Within HSE06 with independent particles, at 589 nm, BiYCaSrO₆ (space group P1̄) (wavelength: 589) is found to have a n at 589 nm (HSE06, for ħω < direct Eg) of 1.99 and a birefringence Δn at 589 nm from the HSE06 band structure (for a photon energy below the direct gap) of 0.020. Within HSE06 with independent particles, at 589 nm, PbSrGeO₄ (space group P2₁2₁2₁) (wavelength: 589) is found to have a n at 589 nm (HSE06, for ħω < direct Eg) of 1.96 and a birefringence Δn at 589 nm from the HSE06 band structure (for a photon energy below the direct gap) of 0.010.